According to scalar-relativistic r2SCAN, an isolated pair of neutral Sn and I atoms (lowest electronic state found, head-on collision, by centre-of-mass energy) (remark: not checked against measurements) has a classical turning point at 1 eV of 2.089 Å, a classical turning point at 3 eV of 2.003 Å, a classical turning point at 10 eV of 1.818 Å, a classical turning point at 30 eV of 1.572 Å, a classical turning point at 100 eV of 1.266 Å and a classical turning point at 300 eV of 1.006 Å.
At the scalar-relativistic MP2 level, an isolated Zn⁰–Ta⁰ atom pair (lowest electronic state found, head-on collision, vs. center-of-mass energy) (remark: not checked against measurements; lacks spin-orbit coupling, which matters here) shows a classical turning point at 1 eV of 2.142 Å, a classical turning point at 3 eV of 1.931 Å, a classical turning point at 10 eV of 1.640 Å, a classical turning point at 30 eV of 1.367 Å and a classical turning point at 100 eV of 1.095 Å.
At the scalar-relativistic CCSD(T) level, an isolated pair of neutral Ge and As atoms (lowest electronic state found, head-on collision, by centre-of-mass energy) (remark: not checked against measurements) shows a classical turning point at 1 eV of 1.705 Å, a classical turning point at 3 eV of 1.635 Å, a classical turning point at 10 eV of 1.482 Å, a classical turning point at 30 eV of 1.276 Å, a classical turning point at 100 eV of 1.017 Å and a classical turning point at 300 eV of 0.803 Å.
At the scalar-relativistic LDA level, an isolated I⁰–Ta⁰ atom pair (lowest electronic state found, head-on collision, vs. center-of-mass energy) (remark: not checked against measurements; lacks spin-orbit coupling, which matters here) shows a classical turning point at 1 eV of 1.975 Å, a classical turning point at 3 eV of 1.907 Å, a classical turning point at 10 eV of 1.756 Å, a classical turning point at 30 eV of 1.546 Å and a classical turning point at 100 eV of 1.260 Å.
At the scalar-relativistic Hartree-Fock level, an isolated pair of neutral V and Ni atoms (lowest electronic state found, head-on collision, by centre-of-mass energy) (remark: not checked against measurements) shows a classical turning point at 3 eV of 1.970 Å, a classical turning point at 10 eV of 1.536 Å, a classical turning point at 30 eV of 1.185 Å, a classical turning point at 100 eV of 0.920 Å, a classical turning point at 300 eV of 0.705 Å and a classical turning point at 1000 eV of 0.514 Å.
According to scalar-relativistic Hartree-Fock, an isolated pair of neutral Li and Mn atoms (lowest electronic state found, head-on collision, by centre-of-mass energy) (remark: not checked against measurements) has a classical turning point at 1000 eV of 0.259 Å and a classical turning point at 3000 eV of 0.147 Å.
According to scalar-relativistic CCSD(T), an isolated pair of neutral Sb and La atoms (lowest electronic state found, head-on collision, by centre-of-mass energy) (remark: not checked against measurements) has a classical turning point at 1 eV of 2.207 Å, a classical turning point at 3 eV of 2.110 Å, a classical turning point at 10 eV of 1.911 Å, a classical turning point at 30 eV of 1.646 Å, a classical turning point at 100 eV of 1.313 Å and a classical turning point at 300 eV of 1.019 Å.
According to scalar-relativistic Hartree-Fock, an isolated Tl⁰–Pb⁰ atom pair (lowest electronic state found, head-on collision, vs. center-of-mass energy) (remark: not checked against measurements; lacks spin-orbit coupling, which matters here) has a classical turning point at 1 eV of 2.327 Å, a classical turning point at 3 eV of 2.169 Å, a classical turning point at 10 eV of 1.912 Å, a classical turning point at 30 eV of 1.638 Å and a classical turning point at 100 eV of 1.346 Å.